compound & space group & system & experiment & functional & remark & result \\
\hline
trigonal GeHgTe & P3m1 & electron transport & - & r²SCAN+SOC & The undoped crystal's own electrons and holes change the coefficient by 10 μV/K or more up to 10²¹ per cm³ at 300 K, up to 10²¹ at 600 K and up to 10²¹ at 900 K, and the second set's often at heavier doping and lower temperature too. Those values hang on the overlap, and on giving electrons and holes the same relaxation time. r2SCAN can close a real gap. HSE06 gives these bands no gap & Seebeck coefficient (1e+18 cm⁻³ doping, 300 K) -6 μV/K; Seebeck coefficient (1e+19 cm⁻³ doping, 300 K) -6 μV/K; Seebeck coefficient (1e+20 cm⁻³ doping, 300 K) -6 μV/K; Seebeck coefficient (1e+21 cm⁻³ doping, 300 K) -5 μV/K \\
rhombohedral calcium zirconium trioxide (CaZrO$_{3}$) & R-3 & - & CaZrO3 (Pnma): static permittivity 31 (commercial dielectric ceramic grade, microwave, about 4 GHz) & r²SCAN & - & static k value 14.2 \\
hexagonal mercury monoxide & - & - & HgO (phase not stated): refractive index 2.37 (at 589 nm, lower of two listed values); HgO (yellow, Pnma): refractive index 2.37 & r²SCAN and r²SCAN+rVV10 & - & refractive index for light polarized perpendicular to the c axis 2.302; index of refraction for c-polarized light 2.559 \\
tetragonal MoO$_{8}$TiY$_{2}$ & I-4 & valence-band holes & - & r²SCAN+SOC & - & Seebeck coefficient (1e+18 cm⁻³ doping, 300 K) 762 μV/K; Seebeck coefficient (1e+19 cm⁻³ doping, 300 K) 564 μV/K; Seebeck coefficient (1e+20 cm⁻³ doping, 300 K) 367 μV/K; Seebeck coefficient (1e+21 cm⁻³ doping, 300 K) 183 μV/K \\
demicheleite-(Cl) (bismuth thiochloride) & Pnma & - & - & HSE06 & - & electronic part of the relative permittivity (ε$_{el}$) 6.47; index of refraction (n) 2.54; optical anisotropy Δn 0.458; reflectance in the transparent region below the gap 0.190; electronic dipole polarizability 11.9 Å³ per formula unit \\
Cu₂GaBSe₄ & I4̄, no. 82 & - & - & r²SCAN & - & Cu RMS displacement per axis at 298 K 0.116 Å; Ga RMS displacement per axis at 298 K 0.090 Å; B RMS displacement per axis at 298 K 0.087 Å; Se RMS displacement per axis at 298 K 0.084 Å \\
(NH4)2In2B2P4O16(OH)2 & P-1 & - & - & r²SCAN & - & electron polaron coupling constant α 2.51; stabilisation energy of the electron polaron 192 meV; polaron mass for electrons 1.0 mₑ; hole polaron coupling constant (Froehlich alpha) 8.39; ⟨ħω_LO⟩ 74 meV \\
tetragonal MgN$_{4}$WZn$_{2}$ & I-42m & valence-band holes & - & HSE06+SOC & - & Seebeck coefficient (1e+18 cm⁻³ doping, 900 K) 814 μV/K; Seebeck coefficient (1e+19 cm⁻³ doping, 900 K) 616 μV/K; Seebeck coefficient (1e+20 cm⁻³ doping, 900 K) 419 μV/K; Seebeck coefficient (1e+21 cm⁻³ doping, 900 K) 232 μV/K \\
tetragonal GaO$_{6}$SbZr & P4$_{2}$nm & - & - & r²SCAN & - & highest polar longitudinal optical phonon frequency 791 1/cm \\
double perovskite InO$_{6}$Sr$_{2}$Ta & - & at 300 K & - & r²SCAN & - & lattice thermal conductivity (k$_{L}$) 4.1 W m-1 K-1; k$_{L}$ (no isotope scattering) 4.1 W m-1 K-1; polycrystalline lattice thermal conductivity (100 nm grain size) 3.0 W m-1 K-1; lattice contribution to the thermal diffusivity 1.6 mm²/s; isochoric volumetric heat capacity 2.51 MJ/(m³ K); heat-capacity-weighted anharmonic linewidth (% of frequency) 2.8 \\
tetragonal Ga$_{4}$MnS$_{8}$Zn & P-4 & - & - & r²SCAN & - & NN Ga–S separation 2.28 Å; NN Zn–S separation 2.35 Å; NN Mn–S separation 2.40 Å \\
monoclinic Ca$_{3}$P$_{4}$Sr$_{2}$ & P2$_{1}$/c & - & - & r²SCAN+SOC & The undoped crystal's own electrons and holes change the coefficient by 10 μV/K or more up to 10¹⁹ per cm³ at 900 K, and the second set's often at heavier doping and lower temperature too. Those values hang on the gap, and on giving electrons and holes the same relaxation time. r2SCAN usually makes a gap too narrow. HSE06 gives these bands a gap of 1.53 eV & undoped thermopower S at 600 K with relaxation time inversely proportional to the DOS 247 μV/K; undoped thermopower S at 900 K with relaxation time inversely proportional to the DOS -77 μV/K \\